Computed values

At the r2SCAN+rVV10 level, Tc(CO)3(OH)·H2O [I-4] shows an E_f of -0.98 eV atom⁻¹.
According to r2SCAN, Cu3Ni2Sc [P6/mmm] has an E_f of -0.20 eV atom⁻¹.
According to r2SCAN, Pr2Zr2O5Se2 [I4/mmm] has an E_f of -3.28 eV atom⁻¹.
At the r2SCAN level, IrPt4Rh3 [I4/mmm] shows an E_f of 0.01 eV atom⁻¹.
At the r2SCAN+U+rVV10 level, LiMnInCl4 [P21/m] shows an E_f of -1.49 eV atom⁻¹.
At the r2SCAN level, Ca2P2O7·2H2O [P-1] shows an E_f of -2.31 eV atom⁻¹.
According to r2SCAN, AgAu4La [F-43m] has an E_f of -0.50 eV atom⁻¹.
According to r2SCAN+rVV10, Br8Cd2KSb [P2/m] has an E_f of -1.00 eV atom⁻¹.